We ran SevenNet-l3i5 (machine-learned potential) on tetragonal Al$_{2}$Cl$_{5}$F in I4/mmm, no. 139 (remark: doubtful: the cell and its end members may not have kept one structure) and found that its ΔE$_{mix}$ vs. Pm$\bar{3}$m AlF$_{3}$ and Pm$\bar{3}$m AlCl$_{3}$ is 52.50 meV per atom.
We ran PBE on P2TaNbO8 in Immm and found that its calculated energy band gap is 0.00 eV.
We ran PBEsol on a (010)-oriented surface of diaspore (HAlO$_{2}$) (5.7 Å thick) and found that its ionisation energy is 7.22 eV.
When a two-dimensional crystal of rhombohedral PbCdTe$_{2}$ in R3m, no. 160 (2 layers thick) is calculated with PBEsol+D3 (remark: doubtful), the electron affinity is 4.19 eV.
We ran vdW-DF-cx on a two-dimensional crystal of orthorhombic H$_{2}$CrO$_{2}$ in Cmc2$_{1}$, no. 36 (2 layers thick) (remark: not the ground state) and found that its calculated energy band gap is 0.45 eV.
When tetragonal MgMnGe in P4/nmm, no. 129 is calculated with RPBE, the net magnetic moment μ is 0.70 μB per atom.
When a (11$\bar{2}$0) surface slab of GaAlAs$_{2}$ (film thickness ~8 Å, {110}-oriented with respect to the parent cubic axes) is calculated with PBEsol, the electron affinity is 4.21 eV.
When the (10-10) surface of wurtzite AlN in P63mc (16.2 Å film) is calculated with HSE06@PBE, the electron affinity is 2.50 eV. In the lab, AlN (wurtzite, P63mc) shows an electron affinity of 1.9 eV (298 K).